{"formula": "Mn2GeSe5", "sg": "P-1", "xc": "r²SCAN+rVV10", "net spin moment [μB/atom]": 0.00}
{"formula": "La2PtO5", "sg": "I4/mcm", "xc": "DFT (r2SCAN)", "remark": "the magnetic order is undecided", "net spin moment [μB/atom]": 0.25}
{"formula": "Ge3MoN4", "sg": "P6_3", "xc": "DFT (r2SCAN)", "net spin moment [μB/atom]": 0.00}
{"formula": "Cu2NiHfO6", "sg": "R3", "xc": "r²SCAN+U", "net spin moment [μB/atom]": 0.20}
{"formula": "Pd2Au2MoTe5", "sg": "C2/m", "xc": "r²SCAN+rVV10", "net spin moment [μB/atom]": 0.00}
{"formula": "Fe2NbN2", "sg": "P-3", "xc": "r²SCAN+rVV10", "net spin moment [μB/atom]": 0.00}
{"formula": "Ca5GeP2", "sg": "P2_12_12_1", "xc": "DFT (r2SCAN)", "net spin moment [μB/atom]": 0.00}
{"formula": "SrSnNbN3", "sg": "P2/c", "xc": "DFT (r2SCAN)", "net spin moment [μB/atom]": 0.00}
{"formula": "cubic aluminum monophosphide", "xc": "r²SCANh", "net spin moment [μB/atom]": 0.00}
{"formula": "HfTaCr4", "sg": "F-43m", "xc": "DFT (r2SCAN)", "net spin moment [μB/atom]": 0.00}
{"formula": "MgZrTe3", "sg": "P2_1/m", "xc": "r²SCAN+rVV10", "net spin moment [μB/atom]": 0.00}
{"formula": "BeNiHfS4", "sg": "R-3m", "xc": "r²SCAN+rVV10", "net spin moment [μB/atom]": 0.00}